Computed values

With r2SCAN+U, we obtain for Ba4CoNbO8 (Cmmm, orthorhombic) a formation energy per atom of -2.84 eV per atom.